Ni₂InSb (Pmma), uniaxial [001] strain of -2% by DFT-PBE → volume 18 Å^3/atom